With r2SCAN+rVV10 with HSE06 band edges, we obtain for the cubic CdTe(100)/monoclinic CuNbO3(110) interface a valence band offset ΔEv (positive if lower in CuNbO3) of 1.17 eV and a conduction band offset ΔEc (positive if lower in CuNbO3) of 0.22 eV.